Q: What does r2SCAN meta-GGA give for Sn incorporated on the Al sublattice (SnAl) (next to 12 Al) in Al₃Cu (P4/mmm) (1 in 24)?
A: The density of states within about 0.4 eV of the Fermi level is 0.316 states/eV per atom.

Task: estimate the DFT-LDA result for N incorporated on the S sublattice (NS) (site 1 of 4) in Nb₃TaS₄Se₄ (P3m1) (8.33% N) (remark: doubtful).
Answer: density of states within about 0.4 eV of the Fermi level 0.682 states/eV per atom

Q: What does r2SCAN meta-GGA give for SnCuAg₂ (Pmm2)?
A: The density of states within about 0.4 eV of the Fermi level is 0.261 states/eV per atom.

Q: What does DFT (PBEsol) give for Pd incorporated on the Pt sublattice (PdPt) in L10 PtNi (P4/mmm) (1 in 16)?
A: The density of states within about 0.4 eV of the Fermi level is 1.455 states/eV per atom, the spin polarisation near the Fermi level is -36.66 %, the net spin moment of the cell is 16.13 μB and the largest spin moment on one atom is 0.688 μB.

Task: estimate the LAK result for Ta5Ge3 (I4/mcm).
Answer: density of states within about 0.4 eV of the Fermi level 0.337 states/eV per atom

Q: What does DFT (PBE) give for AlCdZr2Ni4In2 (Amm2) (remark: doubtful: the average over energy may be far from the value at the Fermi level itself, and can even change the other way)?
A: The density of states within about 0.4 eV of the Fermi level is 0.599 states/eV per atom.

Task: estimate the r2SCAN meta-GGA result for Y3Th (Pm-3m).
Answer: density of states within about 0.4 eV of the Fermi level 1.433 states/eV per atom, shear modulus (Hill average) 22.23 GPa, Young's modulus (Hill average) 56.45 GPa, energy of mixing from Th and Y in the Fm-3m structure 10.88 meV/atom and longitudinal speed of sound in a polycrystal 3.335 km/s

Task: estimate the RPBE result for W incorporated on the Zr sublattice (WZr) (site 3 of 3) in Al₂Zr₅C₃ (C2/m) (1 in 15).
Answer: density of states within about 0.4 eV of the Fermi level 0.337 states/eV per atom

Task: estimate the WC result for IrRhO₄ (Cmmm).
Answer: density of states within about 0.4 eV of the Fermi level 0.514 states/eV per atom

Q: What does DFT-LDA give for CSi₅ (I-4m2)?
A: The density of states within about 0.4 eV of the Fermi level is 0.099 states/eV per atom.

Task: estimate the DFT (PBEsol) result for PdPtSi₂ (Pmc2₁) (under +2.4% of biaxial strain in the (010) plane (on the ordered crystal's own axes)).
Answer: density of states within about 0.4 eV of the Fermi level 0.244 states/eV per atom

Q: What does vdW-DF-cx give for Cr₂SiTe₆ (P-3m1)?
A: The density of states within about 0.4 eV of the Fermi level is 0.498 states/eV per atom, the spin polarisation near the Fermi level is 36.13 % and the largest spin moment on one atom is 2.941 μB.

Task: estimate the WC result for Zr10AlGaSn6 (P-31m).
Answer: density of states within about 0.4 eV of the Fermi level 0.625 states/eV per atom

Q: What does DFT (PBE) give for In incorporated on the Si sublattice (InSi) (site 3 of 3) in Sn₂Si₃CGe₄ (Imm2) (1 in 9)?
A: The density of states within about 0.4 eV of the Fermi level is 0.180 states/eV per atom.

Task: estimate the r2SCAN meta-GGA result for PdPtGeSi (Pm).
Answer: density of states within about 0.4 eV of the Fermi level 0.269 states/eV per atom

Task: estimate the r2SCAN meta-GGA result for Al incorporated on the Ge sublattice (AlGe) (9-fold site) in Pd₆Ge₂Si (P3) (1 in 6).
Answer: density of states within about 0.4 eV of the Fermi level 0.253 states/eV per atom

Task: estimate the AM05 result for Si₂GeC (P-4m2).
Answer: density of states within about 0.4 eV of the Fermi level 0.184 states/eV per atom

Q: What does DFT (PBE) give for NbWS2Se2 (P-6m2)?
A: The density of states within about 0.4 eV of the Fermi level is 0.394 states/eV per atom.

Task: estimate the DFT-LDA result for Hf2CN (P-3m1).
Answer: density of states within about 0.4 eV of the Fermi level 0.293 states/eV per atom

Task: estimate the AM05 result for a neutral missing Sn atom (VSn) (site 2 of 2) in Ge₃Sn (P3m1) (32-atom cell).
Answer: density of states within about 0.4 eV of the Fermi level 0.252 states/eV per atom

Q: What does DFT (PBE) give for neutral Si on the Ge site (SiGe) in Ni₄GeSi₃ (Pm) (32-atom cell)?
A: The density of states within about 0.4 eV of the Fermi level is 0.305 states/eV per atom.

Task: estimate the r2SCAN+rVV10 result for Ag substituting for Cu in La2CuAl7 (P4mm) (1 in 4).
Answer: density of states within about 0.4 eV of the Fermi level 0.345 states/eV per atom

Task: estimate the DFT (PBE) result for Cr incorporated on the Mo sublattice (CrMo) in Mo₄ZrHf (F-43m) (25% Cr).
Answer: density of states within about 0.4 eV of the Fermi level 0.693 states/eV per atom

Task: estimate the DFT (PBEsol) result for Ti₂Zr (P-6m2).
Answer: density of states within about 0.4 eV of the Fermi level 1.194 states/eV per atom